Within PBEsol on HSE06 geometries, interstitial H (charge +1; 0.6 Å into the Si from the interface; nearest its centre are H at 0.0 Å, Si at 1.6 Å and Si at 1.6 Å) in a stack of SiO2/Si(110) (remark: atoms' shifts narrowly missed their lab check; one small model of the interface) is found to have an initial-state contribution to the defect-induced Si 2p binding-energy shift of an atom 3.2 Å from the defect's center of 0.43 eV, an initial-state contribution to the defect-induced Si 2p binding-energy shift ΔEB, averaged over 2 atoms at a distance of 3.3 Å from the defect center of 0.51 eV, a defect-induced O 1s core-level binding energy shift (initial-state approximation, single atom at 3.7 Å from the defect centre, lower-valued of 2 groups there) of 0.29 eV, a defect-induced O 1s core-level binding energy shift (initial-state approximation, single atom at 3.7 Å from the defect centre, higher-valued of 2 groups there) of 0.45 eV, an initial-state contribution to the defect-induced Si 2p binding-energy shift of an atom 3.7 Å from the defect's center of 0.33 eV and an initial-state contribution to the defect-induced O 1s binding-energy shift of an atom 3.9 Å from the defect's center of 0.30 eV.